DFT-r2SCAN predicts that Mn6MgInC2 [Fm-3m] has a density of states within about 0.4 eV of the Fermi energy of 0.441 states/eV per atom, a degree of spin polarisation around EF of -27.20 % and a largest local magnetic moment (spin contribution) of 3.477 Bohr magnetons.
DFT-r2SCAN predicts that the neutral Mg vacancy (next to 2 Ge and 10 Mg) in Mg5Ge [R32] (periodic cell with 24 atoms) has a density of states within about 0.4 eV of the Fermi energy of 0.406 states/eV per atom.